| Compound | Functional | Remark | Adsorption energy from the free atom (negative if bound) [eV] |
|---|---|---|---|
| a single Ru adatom on Cu(111) with Ni in a quarter of its top layer | r²SCAN+rVV10 | this method missed its lab check on metal adatoms; the added element's arrangement is assumed | -3.939 |
| isolated Cu adatom on 2 ML of pseudomorphic Re on Ru(0001) | r²SCAN+rVV10 | this method missed its lab check on metal adatoms; the added element's arrangement is assumed | -3.730 |
| individual tungsten atom adsorbed on Mo(110) with 1/4 ML of tungsten embedded in the first atomic layer | RPBE | the same calculation in r2SCAN+rVV10 missed its lab check on metal adatoms; the added element's arrangement is assumed | -6.145 |
| one Mo adatom on O/W(110) (θ_O = 0.5 ML, 2×1 order, O in threefold hollows) | rev-vdW-DF2 | the same calculation in r2SCAN+rVV10 missed its lab check on metal adatoms; the adatom is metastable, as it's lower once it enters or rearranges the surface | -4.458 |
| a single Ru adatom on Co(0001) with Ag in a quarter of its top layer | r²SCAN+rVV10 | this method missed its lab check on metal adatoms; the added element's arrangement is assumed | -5.364 |